Task: estimate the r²SCAN+rVV10 result for a surface O atom (bonded to 3 Hf, and to Si of the adsorbate; 1.2 Å below the adsorbate-free surface's top heavy atom) beside intact adsorbed SiH4 on surface-hydroxylated m-HfO2(-111) (2.3 OH_t and 2.3 OH_br per nm²) (adsorbate coverage of 0.76 per nm²).
Answer: min. O-Hf bond distance 2.25 Å, maximum bond distance r_max(O–Hf) 2.38 Å and d(O–Si_ads) 1.71 Å